Crystal, Space group, Case, Method, Result
tetragonal copper(II) oxide (CuO), #131, keeping the AgO lattice, BEEF-vdW, "density of states within about 0.2 eV of the Fermi level 0.676 states/eV per atom; mean Fermi velocity 2.555 10⁵ m/s; Drude plasma energy (mean over directions) 2.900 eV; Drude plasma energy (in the basal plane) 2.461 eV; Drude plasma energy (along c) 3.620 eV; resistivity times mean free path, ρλ (mean over directions) 16.61 10⁻¹⁶ Ω m²"
orthorhombic Fe3MnCo2, #65, -, PET-OMat-S (machine-learned potential), shear modulus (Hill average) 81.48 GPa; Young's modulus (Hill average) 202.6 GPa; Poisson's ratio (Hill average) 0.243; longitudinal speed of sound in a polycrystal 5.315 km/s; transverse speed of sound in a polycrystal 3.096 km/s; elastic Debye temperature 458.6 K
rhombohedral InGa3Al3P7, #160, -, PBEsol, elastic constant C13 43.01 GPa; elastic constant C33 164.0 GPa; elastic constant C44 40.18 GPa; Poisson's ratio (Hill average) 0.266; Vickers hardness (empirical estimate) 6.909 GPa; longitudinal speed of sound in a polycrystal 6.387 km/s
orthorhombic ordered Hf0.75Ti0.25O2, #71, keeping the Hf3SiO8 lattice, DD-r²SCANH, calculated band gap 5.11 eV